- Sc3Zn2In [P4/mmm], Ti substituting for Sc (8-fold site), 1 in 12: r²SCAN ΔE_sub 0.5 eV
- Ag₆Au₇ [R3̄m]: GGA-PBEsol mean density of states in a window of roughly ±0.4 eV centred on E_F 0.269 states/eV per atom
- AlZr₄C₃ [P6₃/mmc], neutral C vacancy (site 2 of 2), pure-element reservoirs, 48-atom supercell: GGA-PBEsol defect formation enthalpy ΔH_f 2.4 eV
- Ga₅Co₂Ba [Immm], (010) face, 10.3 Å thick layer: GGA-PBEsol (remark: doubtful) mean density of states in a window of roughly ±0.2 eV centred on E_F 0.518 states/eV per atom